First-principles data

[r2SCAN on HSE06 geometries] wurtzite GaN (P6₃mc, no. 186), complex formed by a vacancy on the Ga sublattice and Sn at the Ga position, charge -1, spin 1/2, about C1 symmetry, nucleus: Ga with 4 N at 1.92 to 1.96 Å, 1.92 Å from the atom with the most spin, the lower in isotropic coupling's size of 2 such: e²qQ/h for ⁶⁹Ga = 13.4 MHz, net spin within the atom's Voronoi cell = -0.006 electrons
[DD-PBE0 on HSE06 geometries] β-Ga2O3 (C2/m), Cr on Ga's site, charge 0, spin 3/2, on the Ga site with 6 O at a mean 2.00 Å, about Cs symmetry, nucleus: Ga with 6 O at 1.94 to 2.09 Å, 3.04 Å from the atom with the most spin, mean of 2 alike: e²qQ/h for ⁶⁹Ga = 11.2 MHz, net spin within the atom's Voronoi cell = 0.004 electrons
[PBEsol on HSE06 geometries] monoclinic GaInO₄Zn (P2/m, no. 10), P at the O position, Ga and Zn ordered in rows, charge 0, spin 1/2, on the O site with 2 Ga and 2 Zn at a mean 2.03 Å, about Cs symmetry, nucleus: Ga with 3 O at 1.84 to 1.90 Å and 1 P at 2.21 Å, 2.21 Å from the atom with the most spin, mean of 2 alike (remark: this charge is never the stable one): e²qQ/h for ⁶⁹Ga = 19.5 MHz, net spin within the atom's Voronoi cell = 0.002 electrons